Calculated properties

Experimentally, Al2O3 (phase not stated) has an electron affinity of 1 eV.
Q: What does HSE06 give for the (001) surface of Al2O3 [P21/c] (7.5 Å film)?
A: The electron affinity χ is 3.56 eV.

Q: What does optPBE-vdW give for a (110)-oriented Ag2HgGeS2Se2 surface [Fmm2] (14.4 Å thick)?
A: The electron affinity χ is 5.53 eV.